Computed values

Within r2SCAN meta-GGA, Ti2Mn2IrCoGe2 (P-4m2) is found to have a density of states within about 0.4 eV of the Fermi level of 0.212 states/eV per atom.
Within SevenNet-0 (machine-learned potential), MnCoPt2Ni2 (P2/m) (remark: without LO-TO splitting) is found to have a highest zone-center phonon of 267 cm-1.
The (001) face of plutonium (Fddd) (d_slab = 10.5 Å) was studied in v2-sregTM, where its work function equals 3.61 eV.
Within PBEsol+DMFT, Fe₂Pd₃Ni intermetallic (C2/m) is found to have a largest lasting moment of a d shell in the paramagnet of 2.816 μB and a largest instantaneous moment of a d shell of 2.954 μB.
The (001) surface of Sc4FeBi (C2/c) (7.7 Å film) was studied in r2SCAN+SOC, where its surface energy equals 1.36 J/m2.
InGa3TeSe2S (Pm) was studied in rev-vdW-DF2, where its formation energy equals -0.48 eV/atom.
Within DFT (PBEsol), MnO₈Sb₂Sn (Cmmm) (remark: not the ground state) is found to have a volume of 11.9 Å³/atom.
Within HSE06 hybrid DFT, the (001) surface of Y5GeTe4 (I4/m) (6.0 Å film) is found to have a work function of 3.25 eV.
A sheet of copper molybdenum chloride Cu₂MoCl₆ (R3̄) (1L) was studied in PET-OMat-S (machine-learned potential) (remark: doubtful: it includes the strain energy of another functional's geometry), where its formation energy equals -0.85 eV/atom.
CdS₅SeZn₅ (Cm) was studied in r2SCAN meta-GGA, where its computed widest gap near the Fermi level equals 1.923 eV and its computed gap between filled and empty levels equals 1.923 eV.
Bi_{Mg} (site 2 of 3) in Cd₃Mg₃SSe₅ (Cm) (1-in-9 replacement) was studied in DFT-LDA (remark: doubtful: the moment doesn't fit the electron count, so bands are partly filled on this k-mesh), where its net spin moment of the cell equals 0.750 μB and its largest spin moment on one atom equals 0.410 μB.
Within DFT-LDA, TiMoAuAl intermetallic (Pmmm) is found to have a density of states within about 0.4 eV of the Fermi level of 0.656 states/eV per atom.
Within Stillinger-Weber (force field), ordered Cd₀.₂₅Zn₀.₇₅S (Pmn2₁) is found to have a volume of 21.1 Å³/atom.
Within r2SCAN+D3(BJ), Hg_{Zn} in zinc(II) oxalate (P2₁/c) (1-in-6 replacement) is found to have a substitution energy of 2.96 eV.
S_{O} in radium lanthanum molybdenum oxide Ra₂LaMoO₆ (I4/mmm) (1-in-18 replacement) was studied in DFT (PBEsol), where its density of states within about 0.4 eV of the Fermi level equals 0.395 states/eV per atom.
Within HSE06 hybrid DFT, a neutral Sn interstitial in Ca2MgPt4Sn3 (P-4m2) (30-atom cell) is found to have a density of states within about 0.4 eV of the Fermi level of 0.347 states/eV per atom.